- CaIn2TiO6 in R3: r2SCAN meta-GGA magnetization M 0.00 μB/atom
- TiMnRuAl in F4̄3m: r2SCAN meta-GGA largest atom-resolved magnetic moment 3.15 μ_B, saturation magnetisation μ_0M_s 0.00 T, absolute value of the spin polarization at EF 0.00 %, E(lowest non-FM order) − E(FM) -40 meV per magnetic atom